Simulation summary

crystal; case; theory; remark; ΔEB(O 1s, initial state) with respect to the pristine-film O average [eV]; initial-state contribution to the O 1s binding energy shift, referenced to the same atom with no defect present [eV]
a-Ga2O3; "O atom (bonded to 3 Ga; 2.96 Å from the defect) at an O vacancy (charge +2; the missing O was bonded to 3 Ga; nearest metals Ga at 2.1 Å, Ga at 2.1 Å, Ga at 2.3 Å, Ga at 2.7 Å and Ga at 3.1 Å)"; r²SCAN; "not checked against measurements; a learned potential made the glass; without the cell's charged background, about 0.2 eV higher per unit of positive charge; with the core hole its sign may differ"; 0.40; 0.15